DFT results

At the SG4 level, CdZn₂MgCa (I4̄m2) shows a volume of 21.4 Å³/atom.